First-principles data

SrMgCuP2 (space group P3m1) by PBE (remark: without LO-TO splitting) → highest phonon wavenumber at q = 0 (without LO–TO splitting) 365 cm-1